Computed values

formula & space group & case & theory & remark & result & measured \\
\hline
GeO$_{8}$Si$_{2}$Sn & Pmmm, No. 47 & +0.5% axial strain in the [010] direction & AM05 & - & hole mass (harmonic mean over directions) 1.339 m_e & - \\
AlBiFe2O6 & R3 & +1.5% uniaxial strain along [0001], other dimensions held & DFT-PBEsol & - & hole mass (harmonic mean over directions) 1.663 m_e; largest spin moment on one atom 3.660 μB; energy relative to the unstrained cell 1.316 meV/atom; uniaxial stress, positive in tension 3.018 GPa & - \\
lithiophilite (lithium manganese phosphate) & - & under biaxial strain of -2.4% in the (001) plane & DFT-PBE & - & hole mass (harmonic mean over directions) 2.399 m_e; largest spin moment on one atom 4.518 μB; energy relative to the unstrained cell 8.173 meV/atom; mean in-plane stress, positive in tension -4.673 GPa & unstrained LiMnPO4 (olivine, Pnma): ordered moment 5.2 μB (for Mn, neutron diffraction) \\
HfO$_{6}$Pb$_{2}$Ti & P4/mmm, No. 123 & - & RPBE & doubtful & hole mass (harmonic mean over directions) 1.736 m_e & - \\
cubic perovskite cesium germanium tribromide & - & - & DFT (r2SCAN) & - & hole mass (harmonic mean over directions) 0.068 m_e & - \\
ScAl5N6 & P3m1 & - & SCAN & - & hole mass (harmonic mean over directions) 1.469 m_e & - \\
CaO$_{9}$Sr$_{2}$Zr$_{3}$ & P4/mmm, No. 123 & at p = 4.5 GPa & DFT (r2SCAN) & doubtful & hole mass (harmonic mean over directions) 1.273 m_e & - \\
Ge$_{2}$SeSn$_{2}$Te$_{3}$ & Cm, No. 8 & +1.6% strain along [001], no Poisson relaxation & DFT-PBE & doubtful & hole mass (harmonic mean over directions) 0.350 m_e & - \\
BrIn$_{2}$N & R3m, No. 160 & at p = 4 GPa & DFT-PBEsol & - & hole mass (harmonic mean over directions) 0.641 m_e & - \\
HgSnS3 & R-3 & - & LDA (VWN) & - & hole mass (harmonic mean over directions) 0.402 m_e & - \\
CdZnTe2 & P-4m2 & - & DFT-PBEsol & - & hole mass (harmonic mean over directions) 0.156 m_e & - \\
GaInO$_{6}$Zn$_{3}$ & R3m, No. 160 & - & DFT-PBE & - & hole mass (harmonic mean over directions) 0.910 m_e & - \\
zinc chloride & R-3m, No. 166 & - & PBE+D3(BJ) & doubtful & hole mass (harmonic mean over directions) 1.776 m_e & - \\
cadmium metastannate & C2/m, No. 12 & - & DFT-PBEsol & doubtful & hole mass (harmonic mean over directions) 1.343 m_e & - \\
AlBiCa$_{2}$O$_{6}$ & Fm-3m, No. 225 & at p = 6 GPa & DFT-PBE & doubtful & hole mass (harmonic mean over directions) 0.978 m_e & - \\
Ge$_{3}$O$_{8}$Si & C2/m, No. 12 & -0.8% axial strain in the [001] direction & DFT (r2SCAN) & - & hole mass (harmonic mean over directions) 1.292 m_e; energy relative to the unstrained cell 0.344 meV/atom; uniaxial stress, positive in tension -1.965 GPa & - \\
MgO$_{8}$SnTa$_{2}$ & Amm2, No. 38 & +1% (010) biaxial strain, out-of-plane dimension fixed & DFT (r2SCAN) & - & hole mass (harmonic mean over directions) 1.532 m_e & - \\
LaLuO3 & Pnma & - & DFT-PBEsol & - & hole mass (harmonic mean over directions) 1.099 m_e & - \\
LaYH6O6 & P-6 & +1.2% biaxial strain in the (0001) plane & DFT-PBE & - & hole mass (harmonic mean over directions) 1.051 m_e & - \\
P$_{2}$PbSn & R3m, No. 160 & - & DFT (LDA) & - & hole mass (harmonic mean over directions) 0.383 m_e & - \\
low cristobalite (silica) & - & +2.4% axial strain in the [100] direction & PBEsol+D3(BJ) & - & hole mass (harmonic mean over directions) 1.682 m_e & - \\
ferruccite (sodium fluoroborate) & - & strained +3.6% in shear between [010] and [001] & DFT-PBE & doubtful & hole mass (harmonic mean over directions) 7.108 m_e & - \\
AlInN$_{3}$Sc & P2$_{1}$, No. 4 & - & DFT-PBEsol & doubtful & hole mass (harmonic mean over directions) 1.753 m_e & - \\
Ga$_{3}$GdO$_{6}$ & Cm, No. 8 & - & DFT-PBEsol & - & hole mass (harmonic mean over directions) 1.491 m_e; largest spin moment on one atom 6.769 μB & - \\